First-principles data

lead zirconate (PbZrO₃) [P2₁/c], P_O (next to 3 Zr), 1/24 substitution
functional: PBE0-1/3
remark: doubtful
calculated maximum bandgap in the neighbourhood of the Fermi energy: 2.595 eV

(010) InAuZrTe₃ surface [P2₁/m], thickness t = 8.1 Å
functional: TASK
electron affinity: 4.05 eV